Computed values

When Rb2C6H (R-3m) is calculated with DFT-PBE, the density is 2.74 g/cc, the energy relative to competing phases is 19 meV per atom, the E_coh is 5.71 eV atom⁻¹ and the DOS at the Fermi level is 0.27 per eV per atom.
When HfSiAs (P4/nmm) is calculated with DFT-r2SCAN, the r2SCAN electron-phonon resistivity at 300 K in the lowest-resistivity direction is 13.38 μΩ·cm, the ratio of the largest to the smallest principal resistivity calculated with r2SCAN is 5.02, the phonon contribution to the electrical resistivity at 77 K (Ziman formula) is 2.45 μΩ·cm, the temperature coefficient of the phonon-limited resistivity at 300 K in r2SCAN is 0.38 % per K, the Drude momentum relaxation time at T = 300 K calculated with r²SCAN is 9.9 fs and the r2SCAN plasma frequency is 5.20 eV.
We ran r²SCAN+D4 on SbO2F (Cc) and found that its density is 5.80 g/cc.
When SrBi2O6 (P-31m) is calculated with r²SCAN, averaged at 300 K, the average hole effective mass is 5.30 mₑ.